Calculated properties

1. β-trisilicon tetranitride (space group P63/m), substitutional manganese on the silicon site (Mn_Si), charge 0, spin 3/2, about Cs symmetry: HSE06 net spin on all the Mn atoms 2.81 electrons, net spin on all the N atoms 0.10 electrons, net spin on all the Si atoms 0.08 electrons